Ni5Au (P4/mmm, no. 123) | OFR2 | net magnetization: 0.5 Bohr magnetons per atom
TiCoNiAl (F-43m) | r²SCAN | net magnetization: 0.5 Bohr magnetons per atom
MgVO2 (C2/m, no. 12) | r²SCAN | net magnetization: 0.0 Bohr magnetons per atom
CaAuMnSi2 (I-4m2) | HSE03 | net magnetization: 0.8 Bohr magnetons per atom
MnAl (P4/mmm, no. 123), at 15 gigapascals | HSE | net magnetization: 1.7 Bohr magnetons per atom
ScMnCo4 (F-43m) | r²SCAN | net magnetization: 1.7 Bohr magnetons per atom
B19 TiAu martensite, -1% (100) biaxial strain | AM05+SOC | net magnetization: 0.3 Bohr magnetons per atom
YTiF6 (Fm-3m, no. 225) | DFT-LDA | net magnetization: 0.1 Bohr magnetons per atom
Cs2VI3F (Immm, no. 71) | MS1 | net magnetization: 0.4 Bohr magnetons per atom
Sr2RuAlO6 (Fm-3m, no. 225), +1.5% (001) biaxial strain | DFT-LDA (remark: not the ground state) | net magnetization: 0.2 Bohr magnetons per atom
VSn2S2Se4 (P3m1) | HSE | net magnetization: 0.1 Bohr magnetons per atom
CrSbF6 (R-3), +1.5% shear strain between [1-100] and [0001] | AM05+U | net magnetization: 0.4 Bohr magnetons per atom